Computed values

bare α-quartz SiO2(0001), closed by siloxane bridges, etch step (*O)4Si + H2O(g) → (*O)3Si(OH) + *OH (H2O breaking the Si-O back bond), lateral cell size: 1.44 nm² | r²SCAN+rVV10 (remark: this method missed its lab check on barriers; a higher saddle may lie on the way) | activation barrier (from the adsorbed state): 2.40 eV | transition-state energy (relative to the separated reactants): 2.20 eV | reverse barrier (from an intermediate): 0.59 eV